Calculations on Mg_C-Be_C in carbon (C) (Fd-3m) (charge -1, spin 1/2, about Cs symmetry, nucleus: C with 4 C at 1.50 to 1.55 Å, 1.5 Å from the atom with the most spin, mean of 2 alike) with PBEsol on HSE06 geometries yield an isotropic ¹³C hyperfine coupling a of -8.02 MHz, an axial ¹³C hyperfine coupling b (A∥ = a + 2b) of 1.97 MHz and a net spin on the atom (in its Voronoi cell) of 0.010 electrons.
Calculations on a lone Bi adatom at a step of W(110) whose edge runs along a close-packed row with r2SCAN+rVV10 (remark: the slab's magnetism may be an artefact) yield an energy at the step's foot relative to the terrace of -0.363 eV.